compound & space group & case & method & remark & result \\
\hline
hydroxylated hexagonal La2O3(0001), with 10.0 OH per nm² & - & band of the antisymmetric Hf-O stretch of O bonded to Hf and three La (mixed with the antisymmetric La-O stretch of O bonded to Hf and three La; one mode per cell) at the reacting site after the step O-H* + O-HfCl3* → (O)2HfCl2* + HCl (earlier: HfCl4 binds at O-H and loses Cl as HCl), 1.2 nm² cell & r2SCAN+rVV10 & such values missed their lab check in r2SCAN+rVV10; one of several forms of this termination; the product may have lower forms; less sure, as it couples to atoms that were held & harmonic wavenumber 530 cm-1; harmonic wavenumber with D in place of H 529 cm-1 \\
hydroxylated m-HfO$_{2}$(-111) with 2.3 terminal and 2.3 bridging OH groups per nm² & - & band of the S-C stretch of CH2 bonded to C and S (one mode per cell) at the reacting site after the step OH* + EtSH → SEt* + H2O, A$_{cell}$ = 1.3 nm² & GGA-PBEsol & such values missed their lab check in r2SCAN+rVV10; the product may have lower forms & harmonic wavenumber 659 cm-1 \\
cubic GaP & - & H–N complex (H$_{\mathrm{i}}$–N$_{\mathrm{P}}$), charge 0, C3v symmetry, local vibrational mode: the 2nd highest of 4, a bend or wag of H across its bond to N, 2-fold degenerate & HSE06 at r2SCAN's lattice & - & harmonic wavenumber (64-site cell, one k-point) 979 cm-1 \\
clean Mo(110) & - & band of the symmetric Si-C stretch of CH3 bonded to Mo and Si (one mode per cell) at the reacting site before the step F* + SiMe3* → SiMe3F (earlier: SiMe3F dissociates at its bond to F), A$_{cell}$ = 1.1 nm² & GGA-PBEsol & such values missed their lab check in r2SCAN+rVV10 & harmonic wavenumber 584 cm-1 \\
4H-SiC & P6$_{3}$mc & P–B complex (PSi–BSi), 4H polytype, charge 0, Cs symmetry, local vibrational mode: the highest of 3 found about its light atoms, mostly of atoms other than the defect's P and B, in a phonon gap & HSE06 at r2SCAN's lattice & its lab check passed, but had no case like this; the defect has a further local mode, which wasn't calculated & harmonic wavenumber 726 cm-1 \\
2H-MoS2 & P63/mmc & N on S's site next to a vacancy of S, 2H polytype, at the measured lattice, charge -1, C3v symmetry, local vibrational mode: the 2nd highest of 2 & GGA-PBEsol & may lie within the host's longitudinal optical band & harmonic wavenumber 478 cm-1 \\
Ru(0001) surface with a (2×2) overlayer of O in hcp hollows at 0.25 ML coverage & - & band of the Ru-C stretch of CH bonded to two C and Ru (mixed with the skeletal bend at CH bonded to two C and Ru; one mode per cell) at the reacting site after the step RuCp2 → Ru(C5H5)* + C5H5*, A$_{cell}$ = 1.0 nm² & rev-vdW-DF2 & such values missed their lab check in r2SCAN+rVV10; another conformer than in r2SCAN+rVV10; the product may have lower forms & harmonic wavenumber 369 cm-1 \\
rhombohedral perovskite LaAlO$_{3}$ & - & H–Ca complex (H$_{\mathrm{i}}$–Ca$_{\mathrm{La}}$), charge 0, C1 symmetry, local vibrational mode: the highest of 3, mainly a stretch of O-H & PBEsol at r2SCAN's lattice & rough, as the stretch pulls hard on its neighbours & harmonic wavenumber 2971 cm-1 \\
α-cristobalite SiO$_{2}$(101) surface with 4.9 single silanol groups per nm² & - & band of the symmetric N-H stretch of NH2 bonded to N and Ru (one mode per cell) at the reacting site after the step O-Ru(EtCp)* + N2H4 → O-Ru(NHNH2)* + EtCpH (earlier: Ru(EtCp)(dmpd) binds at O-H and loses dmpd as Hdmpd; dmpd = 2,4-dimethylpentadienyl), A$_{cell}$ = 1.6 nm² & r2SCAN+rVV10 & such values missed their lab check in r2SCAN+rVV10; the product may have lower forms & harmonic wavenumber 3397 cm-1; anharmonic wavenumber (Morse estimate) 3226 cm-1; harmonic wavenumber with D in place of H 2450 cm-1 \\
bixbyite Y$_{2}$O$_{3}$ & - & Al substitutional on Y (AlY), charge +2, C2 symmetry, local vibrational mode: the 2nd highest of 2, mainly a stretch of O-Al & HSE06 at r2SCAN's lattice & its lab check passed, but had no case like this; may lie within the host's longitudinal optical band & harmonic wavenumber 649 cm-1 \\
clean Rh(111) & - & band of the umbrella of CH3 bonded to O (one mode per cell) at the reacting site before the step OMe* → O* + CH3* (earlier: OMe is adsorbed alone), A$_{cell}$ = 1.0 nm² & GGA-PBEsol & such values missed their lab check in r2SCAN+rVV10 & harmonic wavenumber 1375 cm-1 \\
HfZrO$_{4}$ & Pc & Y–C complex (YHf–CO), polar orthorhombic phase, Hf and Zr in alternate (001) planes, charge +1, at a 3-fold site of O, C1 symmetry, local vibrational mode: the only one & HSE06 at r2SCAN's lattice & its lab check passed, but had no case like this & harmonic wavenumber 978 cm-1 \\
zinc-blende ZnS(110), with one H2S for each top Zn, a third of them split into SH and H & - & band of the antisymmetric Hf-Cl stretch of Cl bonded to Hf (one mode per cell) at the reacting site after the step S-H* + HfCl4 → S-HfCl3* + HCl, 1.2 nm² cell & rev-vdW-DF2 & the product may have lower forms & harmonic wavenumber 336 cm-1 \\
amorphous InGaZnO$_{4}$ with 6.9 OH/nm² & - & band of the twist of SiH2 bonded to two O (mixed with the torsion of OH bonded to Si; one mode per cell) at the reacting site after the step O-SiH2(NEt2)* + H2O → O-SiH2(OH)* + HNEt2 (earlier: SiH2(NEt2)2 binds at O-H and loses NEt2 as HNEt2), A$_{cell}$ = 1.2 nm² & GGA-PBEsol & such values missed their lab check in r2SCAN+rVV10; one small patch, and a learned potential made the glass; the product may have lower forms & harmonic wavenumber 697 cm-1 \\
clean Au(111) & - & band of the rock of CH3 bonded to Si (mixed with the antisymmetric Si-C stretch of CH3 bonded to Si; the 2nd highest in wavenumber of 3 such; 2 modes per cell) at the reacting site after the step SiMe3(NMe2) → SiMe3* + NMe2*, A$_{cell}$ = 1.2 nm² & r2SCAN+rVV10 & such values missed their lab check in r2SCAN+rVV10; the real surface's full reconstruction is left out; the product may have lower forms & harmonic wavenumber (intensity-weighted mean) 743 cm-1 \\
(0001)-oriented β-Si$_{3}$N$_{4}$ with 6.0 NH$_{2}$ and 6.0 NH surface species per nm² & - & band of the antisymmetric Si-N stretch of NH bonded to two Si (one mode per cell) at the reacting site after the step N-H* + SiPh(OMe)3 → N-SiPh(OMe)2* + MeOH, A$_{cell}$ = 1.5 nm² & r2SCAN+rVV10 & such values missed their lab check in r2SCAN+rVV10; the product may have lower forms & harmonic wavenumber 991 cm-1 \\
zinc-blende ZnSe & - & H–vacancy complex (H$_{\mathrm{i}}$–V$_{\mathrm{Se}}$), charge -1, C2v symmetry, local vibrational mode: the 2nd highest of 3, a bend or wag of H across its bonds to Zn and Zn & RPBE at r2SCAN's lattice & the cell may be too small & harmonic wavenumber (64-site cell, one k-point) 591 cm-1 \\
Si(001)-(2×1):H surface (termination intact outside the sites involved) & - & gain peak (mostly the symmetric Ge-H stretch of GeH2 bonded to two Ge) in the infrared difference spectrum (after less before, reacting groups only, field normal to the surface, 20 cm-1 line width) of the step Ge2H6(g) → Ge2H5* + H* (at the two atoms of one dimer (bare Si and bare Ge)), A$_{cell}$ = 2.4 nm² & r2SCAN+rVV10 & the product may have lower forms & harmonic wavenumber 2102 cm-1 \\
wurtzite ZnO & P6$_{3}$mc & N–Ag complex (NO–AgZn), charge +2, C1 but nearly Cs symmetry, local vibrational mode: the only one, mainly a stretch of O-N & PBEsol at r2SCAN's lattice & its lab check passed, but had no case like this & harmonic wavenumber 1316 cm-1 \\
Ge(100)-(2×1), with one SH and one H on each dimer, and every SH on the same side of the row & - & band of the S-H stretch of weakly hydrogen-bonded SH bonded to Ge (one mode per cell) at the reacting site before the step S-H* + SiMe3(NMe2) → S-SiMe3* + HNMe2, 1.3 nm² cell & r2SCAN+rVV10 & - & harmonic wavenumber 2595 cm-1; harmonic wavenumber with D in place of H 1864 cm-1 \\
wurtzite GaN & P63mc & P on N's site next to interstitial Ga, charge +1, C1 symmetry, local vibrational mode: the 2nd highest of 4 found about its light atoms, in a phonon gap & r²SCAN & its lab check passed, but had no case like this & harmonic wavenumber 422 cm-1 \\
clean Ir(111) & - & band of the bend of CH bonded to two C and Pt (mixed with the bend of CH bonded to two C and Ir; the 3rd highest in wavenumber of 4 such; 2 modes per cell) at the reacting site after the step Pt(MeCp)Me3 → Pt(MeCp)Me2* + Me*, A$_{cell}$ = 1.0 nm² & r2SCAN+rVV10 & such values missed their lab check in r2SCAN+rVV10; other bonds also changed, which the equation doesn't show; the product may have lower forms & harmonic wavenumber (intensity-weighted mean) 914 cm-1 \\
bixbyite Sc$_{2}$O$_{3}$ & - & interstitial H (H$_{\mathrm{i}}$), charge -1, C3 symmetry, local vibrational mode: the highest of 2, 2-fold degenerate & HSE06 at r2SCAN's lattice & - & harmonic wavenumber (80-site cell, one k-point) 1295 cm-1 \\
α-Al$_{2}$O$_{3}$(0001) (hydroxylated, bridging OH: 15.3 nm⁻²) & - & band of the O-H stretch of hydrogen-bonded OH bonded to Hf (one mode per cell) at the reacting site after the step O-H* + O-Hf(OH)3* → (O)2Hf(OH)2* + H2O (earlier: HfCl4 binds at O-H and loses Cl as HCl, then H2O replaces the grafted group's Cl with OH, releasing HCl (three times)), A$_{cell}$ = 1.4 nm² & GGA-PBEsol & such values missed their lab check in r2SCAN+rVV10; the product may have lower forms & harmonic wavenumber 3530 cm-1 \\